DFT results

CdZnSeTe (space group Pmm2)
functional: BLYP+D3
remark: without LO-TO splitting
top zone-centre optical mode: 191 cm-1

ordered TlGaS₀.₅Se₁.₅, 2D sheet
functional: PET-OMAD-S (machine-learned potential)
E_form: -0.31 eV/atom

PbO, sheet, +0.5% uniaxial strain along a shortest lattice vector
functional: SevenNet-0+D3(BJ) (machine-learned potential)
frequency of the lowest Γ-point optical mode (negative values denote imaginary frequencies): 36.17 cm-1

Hf₃CN₂ (space group P3̄m1)
functional: PET-MAD-S 1.6 (machine-learned potential)
atomic volume: 12.0 Å3/atom

wurtzite InN (space group P63mc), +0.75% shear strain between [11-20] and [0001]
functional: r2SCAN+D3(BJ)
energy relative to the unstrained structure: 0.138 meV per atom
shear stress σ_s: 0.379 GPa

Mg2HgIn2Pb (space group Pm)
functional: r²SCAN
density of states within about 0.4 eV of the Fermi energy: 0.380 states/eV per atom

Mo₂TiS₅Se (space group P3m1)
functional: PBE+D3(BJ)
atomic volume: 17.7 Å3/atom

Na₂Li₂OTe (space group R3̄m)
functional: GGA-PBEsol
calculated band-gap energy: 0.61 eV